β-Ga2O3 (C2/m) with Nb on 1.67% of the Ga sites (6.3×10²⁰ cm⁻³), periodic array of neutral dopants, site beside 6 O, at the undoped r2SCAN lattice, site symmetry m, no spin-orbit coupling
functional: LAK on r2SCAN geometries
remark: not checked against measurements; dopant states pin the Fermi level, so the carrier count is an estimate
centroid of the second-lowest majority-spin Nb d band in the conduction band, measured from the valence band maximum: 4.32 eV
minimum energy of the second-lowest majority-spin Nb d band within the conduction band, measured from the valence-band edge: 4.31 eV
top of the second-lowest majority-spin Nb d level in the conduction band above the valence band edge: 4.33 eV
fractional occupancy of the second-lowest Nb d-derived level in the conduction band, majority spin: 0.0 %
share on Nb of the second-lowest majority-spin Nb d level in the conduction band: 75 %